{"formula": "CsRbNa2Se2", "sg": "P4mm", "case": "neutral Na-on-Rb antisite, 24-atom cell, from the pure elements", "xc": "LDA", "remark": "doubtful: it includes the strain energy of another functional's geometry", "formation energy [eV]": 0.80}
{"formula": "Sn3Ge4Si5", "sg": "P1, #1", "case": "neutral germanium vacancy (site 1 of 4), pure-element reservoirs, 24-atom supercell", "xc": "HSE06", "remark": "doubtful: it includes the strain energy of another functional's geometry", "formation energy [eV]": 1.90}
{"formula": "Ag2Al", "sg": "P-62m, #189", "case": "neutral silver antisite on the aluminum site (site 2 of 2), 27-atom simulation cell, Al-rich chemical potentials", "xc": "PBEsol", "remark": "doubtful", "formation energy [eV]": 0.06}
{"formula": "InGaSSe", "sg": "R3m, #160", "case": "neutral indium antisite on the selenium site (next to 3 In), pure-element reservoirs, 32-atom supercell", "xc": "LDA", "remark": "doubtful: it includes the strain energy of another functional's geometry", "formation energy [eV]": 2.42}
{"formula": "Cu2ZrSTe2", "sg": "P-1", "case": "neutral Te vacancy (4-fold site), 24-atom cell, from the pure elements", "xc": "LDA", "remark": "doubtful: it includes the strain energy of another functional's geometry", "formation energy [eV]": 3.60}
{"formula": "Zn6S5Se", "sg": "P31m, #157", "case": "neutral zinc vacancy (site 1 of 3), pure-element reservoirs, 36-atom supercell", "xc": "r²SCAN+D4", "formation energy [eV]": 4.57}
{"formula": "Ti3Mo2Ni", "sg": "P4/mmm, #123", "case": "neutral nickel vacancy, pure-element reservoirs, 24-atom supercell", "xc": "PET-OMat-S (machine-learned potential)", "formation energy [eV]": 2.14}
{"formula": "HfSnS2Te2", "sg": "P3m1, #156", "case": "neutral tin antisite on the hafnium site, pure-element reservoirs, 24-atom supercell", "xc": "HSE06+D3(BJ)", "remark": "doubtful: it includes the strain energy of another functional's geometry", "formation energy [eV]": 3.47}